First-principles data

1. Cs2Rb2TiO4 in P-1: DFT (r2SCAN) volumetric mass density 4.21 g/cm^3, formation energy with respect to competing phases 9 meV/atom, atomisation energy per atom 4.31 eV atom⁻¹